Calculated properties

Q: What does r²SCAN give for a (011)-oriented surface of Zr4AgN2 (Cmcm, no. 63)?
A: The specific surface energy is 1.88 J/m^2.

Task: estimate the r²SCAN result for LiSr3Pd (Pnma).
Answer: net magnetic moment μ 0.00 μ_B/atom

Q: What does r²SCAN give for Hf3AlO (Cmcm, no. 63)?
A: The volume per atom is 16.5 Å³/atom.

Task: estimate the HSE result for LuGaO3 (P63cm).
Answer: computed energy gap 4.66 eV

Q: What does r2SCAN+U give for quadruple perovskite LaCu3Cr4O12?
A: The ΔE_f is -1.97 eV atom⁻¹.

Task: estimate the r²SCAN result for a (201)-oriented surface of Sc5ZrC4 (C2/m, no. 12).
Answer: specific surface energy 1.57 J/m^2

Task: estimate the r2SCAN+rVV10 result for Li2InBi (Fm-3m, no. 225).
Answer: volume per atom 21.7 Å³/atom

Q: What does r²SCAN give for the (310) surface of La3PBr3 (I4132)?
A: The specific surface energy is 0.51 J/m^2.

Q: What does r²SCAN give for Fe5Ga3 (Fmm2, no. 42)?
A: The volume per atom is 12.7 Å³/atom.

Q: What does r²SCAN give for CaB4 (Pnma)?
A: The volume per atom is 9.8 Å³/atom.

Task: estimate the r²SCAN result for Pd5In2Al (Pbam, no. 55).
Answer: ΔE_f -0.67 eV atom⁻¹

Q: What does r²SCAN give for SrCuGe3 (Cmmm, no. 65)?
A: The calculated density is 5.98 g/cm^3, the energy relative to competing phases is 74 meV/atom, the atomization energy per atom is 3.77 eV atom⁻¹ and the total density of states (TDOS) at E_F is 0.32 per eV per atom.